Calculated properties

compound  symmetry  case  theory  result
SbTeCl  P3m1  -  r2SCAN+rVV10  energy per unit area required to peel a layer from the bulk 18.5 meV/Å²; energy of exfoliation 92 meV atom⁻¹; vacuum level difference between the two sides of the monolayer 1.24 eV; vertical distance between the top and bottom atoms of a layer 3.32 angstrom
B-type Sc₂O₃  -  interstitial H (Hᵢ)  r2SCAN with HSE06 band edges  trap level E_t − E_v (-1/+1) 3.62 eV; trap depth E_c − E_t (-1/+1) 1.61 eV